DFT results

## orthorhombic Cr2NiAu3Pd2 [Fmmm, No. 69]
GGA-PBEsol results
E_mix (ref. CrAu2Pd and CrNi2Pd, both P4/mmm): 47.49 meV/atom
polycrystalline Poisson's ratio ν (Hill average): 0.328
longitudinal wave velocity of the polycrystalline aggregate: 4.455 km/s
shear sound speed (polycrystalline): 2.255 km/s
elastic-constant Debye temperature TD: 306.8 K